- a-InGaZnO (In:Ga:Zn = 4:2:3), O atom (bonded to 3 In; 2.61 Å from the defect) at an O vacancy holding two H (charge +2; as one H on metal and a hydroxyl; the missing O was bonded to 3 In; nearest metals In at 2.0 Å, In at 2.2 Å, In at 2.2 Å, Ga at 3.0 Å and Zn at 3.1 Å): DFT-r2SCAN (remark: not checked against measurements; a learned potential made the glass; without the cell's charged background, about 0.2 eV higher per unit of positive charge; with the core hole its sign may differ) O 1s binding energy shift in the initial-state approximation, relative to the O mean in the pristine film -0.14 eV, ΔE_B(O 1s, initial state) with respect to the same site in the defect-free cell 0.19 eV
- amorphous In-Zn-O with In:Zn = 1:1, O atom (bonded to 3 In and 1 Zn; 1.74 Å from the defect) at interstitial H (charge -1; as a hydroxyl; nearest metals In at 2.6 Å, In at 2.6 Å, Zn at 2.7 Å, In at 2.7 Å and In at 2.9 Å): DFT-r2SCAN (remark: not checked against measurements; a learned potential made the glass; it may ionize in a larger cell; metals trap two of the electrons, and in HSE06 such forms are almost never as stable as charge +1; without the cell's charged background, about 0.2 eV higher per unit of positive charge; with the core hole its sign may differ) O 1s binding energy shift in the initial-state approximation, relative to the O mean in the pristine film 0.09 eV, ΔE_B(O 1s, initial state) with respect to the same site in the defect-free cell 0.10 eV
- amorphous InGaZnO4 with a low mass density of 4.75 g cm⁻³, O atom (bonded to 1 In and 2 Zn; 3.92 Å from the defect) at an O vacancy (charge 0; the missing O was bonded to 2 In and 1 Zn; nearest metals Zn at 1.6 Å, In at 1.9 Å, In at 2.5 Å, Ga at 3.0 Å and Ga at 3.5 Å): DFT-r2SCAN (remark: not checked against measurements; a learned potential made the glass; with the core hole its sign may differ) O 1s binding energy shift in the initial-state approximation, relative to the O mean in the pristine film -0.14 eV, ΔE_B(O 1s, initial state) with respect to the same site in the defect-free cell -0.31 eV
- amorphous Ga-Zn-O with Ga:Zn = 5:1, O atom (bonded to 3 Ga; 2.89 Å from the defect) at an O vacancy holding two H (charge +2; as one H on metal and a hydroxyl; the missing O was bonded to 3 Ga; nearest metals Ga at 1.8 Å, Ga at 1.9 Å, Ga at 2.2 Å, Ga at 3.4 Å and Ga at 3.7 Å): DFT-r2SCAN (remark: not checked against measurements; a learned potential made the glass; without the cell's charged background, about 0.2 eV higher per unit of positive charge; with the core hole its sign may differ) O 1s binding energy shift in the initial-state approximation, relative to the O mean in the pristine film 0.29 eV, ΔE_B(O 1s, initial state) with respect to the same site in the defect-free cell 0.27 eV
- a-InGaZnO (In:Ga:Zn = 1:2:1), O atom (bonded to 2 In, 1 Ga and 1 Zn; 3.27 Å from the defect) at interstitial H (charge -1; as a hydroxyl; nearest metals Zn at 2.4 Å, Ga at 2.5 Å, Zn at 2.6 Å, Ga at 2.7 Å and Zn at 2.7 Å): DFT-r2SCAN (remark: not checked against measurements; a learned potential made the glass; it may ionize in a larger cell; metals trap two of the electrons, and in HSE06 such forms are almost never as stable as charge +1; without the cell's charged background, about 0.2 eV higher per unit of positive charge; with the core hole its sign may differ) O 1s binding energy shift in the initial-state approximation, relative to the O mean in the pristine film 0.32 eV, ΔE_B(O 1s, initial state) with respect to the same site in the defect-free cell 0.01 eV
- a-InGaZnO (In:Ga:Zn = 2:1:1), O atom (bonded to 3 In and 1 Ga; 3.60 Å from the defect) at interstitial H (charge +1; as a hydroxyl; nearest metals Zn at 2.5 Å, Ga at 2.5 Å, In at 2.6 Å, Ga at 2.7 Å and In at 2.8 Å): DFT-r2SCAN (remark: not checked against measurements; a learned potential made the glass; without the cell's charged background, about 0.2 eV higher per unit of positive charge; with the core hole its sign may differ) O 1s binding energy shift in the initial-state approximation, relative to the O mean in the pristine film 0.26 eV, ΔE_B(O 1s, initial state) with respect to the same site in the defect-free cell 0.03 eV
- a-InGaZnO (In:Ga:Zn = 1:1:2), O atom (neighbours Ga at 1.86 Å (which has 4 O), Zn at 1.93 Å (4 O), Zn at 1.98 Å (4 O), Zn at 2.27 Å (4 O); 2.73 Å from the defect) at an O vacancy (charge 0; the missing O was bonded to 1 Ga and 2 Zn; nearest metals Ga at 1.5 Å, Zn at 1.6 Å, Zn at 1.7 Å, Zn at 3.2 Å and Ga at 3.3 Å): DFT-r2SCAN (remark: not checked against measurements; a learned potential made the glass; with the core hole its sign may differ) O 1s binding energy shift in the initial-state approximation, relative to the O mean in the pristine film 0.21 eV, ΔE_B(O 1s, initial state) with respect to the same site in the defect-free cell 0.36 eV
- a-InGaZnO (In:Ga:Zn = 5:1:3), O atom (bonded to 4 In; 3.16 Å from the defect) at an O vacancy holding one H (charge +1; as H on metal; the missing O was bonded to 3 In and 1 Zn; nearest metals In at 2.0 Å, In at 2.2 Å, Zn at 2.2 Å, In at 2.7 Å and In at 3.5 Å): DFT-r2SCAN (remark: not checked against measurements; a learned potential made the glass; without the cell's charged background, about 0.2 eV higher per unit of positive charge; with the core hole its sign may differ) O 1s binding energy shift in the initial-state approximation, relative to the O mean in the pristine film 0.28 eV, ΔE_B(O 1s, initial state) with respect to the same site in the defect-free cell 0.03 eV
- a-InGaZnO (In:Ga:Zn = 3:1:1), O atom (bonded to 3 In and 1 Ga; 3.12 Å from the defect) at interstitial H (charge -1; as a hydroxyl; nearest metals In at 2.7 Å, In at 2.7 Å, In at 2.9 Å, In at 3.0 Å and Ga at 3.0 Å): DFT-r2SCAN (remark: not checked against measurements; a learned potential made the glass; metals trap two of the electrons, and in HSE06 such forms are almost never as stable as charge +1; without the cell's charged background, about 0.2 eV higher per unit of positive charge; with the core hole its sign may differ) O 1s binding energy shift in the initial-state approximation, relative to the O mean in the pristine film -0.05 eV, ΔE_B(O 1s, initial state) with respect to the same site in the defect-free cell 0.00 eV
- amorphous Ga2O3, O atom (bonded to 3 Ga; to 4 Ga without the defect; 2.60 Å from the defect) at an O vacancy (charge 0; the missing O was bonded to 3 Ga; nearest metals Ga at 1.7 Å, Ga at 1.9 Å, Ga at 3.1 Å, Ga at 3.2 Å and Ga at 3.7 Å): DFT-r2SCAN (remark: not checked against measurements; a learned potential made the glass; includes a lasting rearrangement of the glass; with the core hole its sign may differ) O 1s binding energy shift in the initial-state approximation, relative to the O mean in the pristine film -0.07 eV, ΔE_B(O 1s, initial state) with respect to the same site in the defect-free cell -0.26 eV
- a-InGaZnO (In:Ga:Zn = 1:3:2), O atom (bonded to 2 Ga and 1 Zn; 2.54 Å from the defect) at an O vacancy (charge 0; the missing O was bonded to 2 In, 1 Ga and 1 Zn; nearest metals In at 1.4 Å, Ga at 1.6 Å, In at 2.5 Å, Zn at 2.6 Å and Ga at 3.7 Å): DFT-r2SCAN (remark: not checked against measurements; a learned potential made the glass; with the core hole its sign may differ) O 1s binding energy shift in the initial-state approximation, relative to the O mean in the pristine film -0.30 eV, ΔE_B(O 1s, initial state) with respect to the same site in the defect-free cell 0.09 eV
- a-InGaZnO (In:Ga:Zn = 3:2:1), O atom (bonded to 2 In, 1 Ga and 1 Zn; 3.76 Å from the defect) at an O vacancy holding one H (charge +1; as H on metal; the missing O was bonded to 3 In and 1 Ga; nearest metals In at 1.9 Å, In at 2.2 Å, In at 2.6 Å, Ga at 2.7 Å and In at 3.8 Å): DFT-r2SCAN (remark: not checked against measurements; a learned potential made the glass; without the cell's charged background, about 0.2 eV higher per unit of positive charge; with the core hole its sign may differ) O 1s binding energy shift in the initial-state approximation, relative to the O mean in the pristine film 0.34 eV, ΔE_B(O 1s, initial state) with respect to the same site in the defect-free cell -0.05 eV
- a-InGaZnO (In:Ga:Zn = 2:1:2), O atom (bonded to 1 In, 1 Ga and 1 Zn; 3.58 Å from the defect) at interstitial H (charge -1; as H on metal; nearest metals Ga at 1.6 Å, Ga at 2.1 Å, Zn at 2.9 Å, Ga at 3.2 Å and Ga at 3.2 Å): DFT-r2SCAN (remark: not checked against measurements; a learned potential made the glass; usually not the lowest form at this charge; without the cell's charged background, about 0.2 eV higher per unit of positive charge; with the core hole its sign may differ) O 1s binding energy shift in the initial-state approximation, relative to the O mean in the pristine film -0.40 eV, ΔE_B(O 1s, initial state) with respect to the same site in the defect-free cell 0.04 eV
- amorphous In-Zn-O with In:Zn = 1:5, O atom (bonded to 1 In and 2 Zn; 3.80 Å from the defect) at interstitial H (charge +1; as a hydroxyl; nearest metals Zn at 2.4 Å, Zn at 2.5 Å, Zn at 2.6 Å, Zn at 2.6 Å and Zn at 2.7 Å): DFT-r2SCAN (remark: not checked against measurements; a learned potential made the glass; includes a lasting rearrangement of the glass; without the cell's charged background, about 0.2 eV higher per unit of positive charge; with the core hole its sign may differ) O 1s binding energy shift in the initial-state approximation, relative to the O mean in the pristine film -0.84 eV, ΔE_B(O 1s, initial state) with respect to the same site in the defect-free cell -0.09 eV
- a-InGaZnO (In:Ga:Zn = 3:1:2), O atom (bonded to 3 In; to 3 In and 1 Ga without the defect; 3.09 Å from the defect) at an O vacancy holding one H (charge +1; as H on metal; the missing O was bonded to 2 In, 1 Ga and 1 Zn; nearest metals In at 2.0 Å, In at 2.2 Å, Ga at 2.3 Å, Zn at 2.9 Å and Ga at 3.3 Å): DFT-r2SCAN (remark: not checked against measurements; a learned potential made the glass; without the cell's charged background, about 0.2 eV higher per unit of positive charge; with the core hole its sign may differ) O 1s binding energy shift in the initial-state approximation, relative to the O mean in the pristine film -0.98 eV, ΔE_B(O 1s, initial state) with respect to the same site in the defect-free cell -0.78 eV
- amorphous In-Ga-O with In:Ga = 1:1, O atom (bonded to 3 In and 1 Ga; to 2 In and 1 Ga without the defect; 2.51 Å from the defect) at an O vacancy holding two H (charge 0; as two H on metals; the missing O was bonded to 1 In and 2 Ga; nearest metals Ga at 1.9 Å, Ga at 2.0 Å, In at 2.2 Å, In at 3.2 Å and Ga at 3.2 Å): DFT-r2SCAN (remark: not checked against measurements; a learned potential made the glass; with the core hole its sign may differ) O 1s binding energy shift in the initial-state approximation, relative to the O mean in the pristine film 0.02 eV, ΔE_B(O 1s, initial state) with respect to the same site in the defect-free cell -0.27 eV